crystal & symmetry & system & theory & remark & static dielectric constant κ & experimental value \\
\hline
tetragonal Li$_2$BeGeSe$_4$ & I-4 & - & DFT-PBEsol & - & 8.6 & - \\
monoclinic Mg$_4$Se$_3$Te & Cm & -0.5% [010] uniaxial strain & DFT (r2SCAN) & - & 7.0 & - \\
cubic CaLa$_2$Se$_4$ & Fd-3m & in the unit cell of SrLa$_2$Se$_4$ & DFT (r2SCAN) & - & 13.1 & - \\
tetragonal sodium bromide & P4$_2$/mnm & - & DFT-PBEsol & - & 3.9 & NaBr (Fm-3m): static permittivity 5.99 (bulk) \\
NaGaGeSe2S2 & C2 & - & DFT-PBEsol & - & 9.1 & - \\
triclinic GaPOS$_3$ & P1 & -2.4% [001] uniaxial strain & DFT-PBEsol & - & 8.0 & - \\
tetragonal Mg$_2$Zn$_3$Te$_5$ & I-4m2 & - & DFT (r2SCAN) & - & 9.2 & - \\
YAlF6 & Fm-3m & +3% biaxial strain in the (001) plane & DFT (r2SCAN) & - & 5.8 & - \\
monoclinic RbMgAuSe$_2$ & P2/c & - & DFT (r2SCAN) & - & 10.5 & - \\
orthorhombic MgCd$_2$ZnSe$_4$ & Pmm2 & - & DFT-PBEsol & doubtful & 9.9 & - \\
CsRb2MgBr5 & Immm & +1.5% biaxial strain in the (100) plane & DFT-PBEsol & - & 8.1 & - \\
trigonal InAl$_2$N$_3$ & P3m1 & - & DFT (r2SCAN) & - & 9.5 & - \\